At the LDA level, a neutral platinum vacancy defect in tetragonal FeIr6Pt in P4/mmm (32-atom cell) (remark: doubtful) shows a total spin moment m_s of the cell of 7.341 μB. At the HSE06 level, a neutral magnesium antisite on the platinum site (site 3 of 5) in tetragonal Mg3Pt12Ge in P4/mmm (32-atom cell, from the pure elements) (remark: doubtful: it includes the strain energy of another functional's geometry) shows a formation enthalpy of -0.8 eV. At the HSE06 level, the (010) surface plane of monoclinic Pb3SnSe4 in C2/m (10.7 Å film) shows a computed E_g (direct) of 0.237 eV. At the r²SCAN level, trigonal Rb2RhF6 in P-3m1 shows an average volume per atom of 16 Å³ per atom. According to MACE-MPA-0 (machine-learned potential), aluminum substituting for beryllium (site 1 of 2) in monoclinic beryllium diphosphide in C2/c (1 in 8) has a substitution energy of 0.3 eV. According to PBEsol+DMFT, titanium substituting for manganese in L12 MnPt3 in Pm-3m (1 in 8) has a largest lasting magnetic moment of any d shell in the paramagnetic regime of 3.900 μB and a largest instantaneous d-shell moment m_inst of 4.012 μB. At the PBEsol level, trigonal Cu2SnBi in P-3m1 shows an average volume per atom of 20 Å³ per atom. At the vdW-DF-cx level, the (110) surface plane of tetragonal CrIr2Zn in P4/mmm (5.8 Å film) (remark: doubtful) shows a vacuum work function of 4.8 eV.